tetragonal potassium sodium gold oxide (K5NaAu2O2) [I4/mmm] | GGA-PBEsol (remark: doubtful: the cell and its end members may not have kept one structure) | alloy formation enthalpy from the Pm-3m parent compounds K3AuO and Na3AuO 2.665 meV/atom
tetragonal potassium sodium gold oxide (KNa5Au2O2) [I4/mmm] | MACE-MPA-0 (machine-learned potential) (remark: doubtful: the cell and its end members may not have kept one structure) | alloy formation enthalpy from the Pm-3m parent compounds K3AuO and Na3AuO 8.887 meV/atom